DFT results

strained cells' stresses (r²SCAN+rVV10) run on Cu2CdSiSe4 (Pmn21) finished: longitudinal modulus, as AMSET was given it = 106 GPa
strained cells' stresses (r²SCAN) run on ordered Mg₀.₈Zn₀.₂Se (#160) finished: longitudinal modulus, as AMSET was given it = 78 GPa
strained cells' stresses (r²SCAN) run on MgSiAsP (Cc), temperature: 600, bands: hse06, carriers: electrons, doping: 19 finished: longitudinal modulus, as AMSET was given it = 119 GPa
strained cells' stresses (r²SCAN+rVV10) run on La2N2S (C2/c) finished: longitudinal modulus, as AMSET was given it = 171 GPa
strained cells' stresses (r²SCAN+rVV10) run on zinc-blende CdS (F-43m), temperature: 900, bands: hse06, carriers: holes, doping: 19 finished: longitudinal modulus, as AMSET was given it = 85 GPa
strained cells' stresses (r²SCAN+rVV10) run on MgSb₄Se₇ (#164), temperature: 900, bands: hse06, carriers: holes, doping: 19 finished: longitudinal modulus, as AMSET was given it = 69 GPa
strained cells' stresses (r²SCAN+rVV10) run on Bi₃SbSe₆ (#11) finished: longitudinal modulus, as AMSET was given it = 45 GPa
strained cells' stresses (r²SCAN) run on rutile-type SiO₂ finished: longitudinal modulus, as AMSET was given it = 612 GPa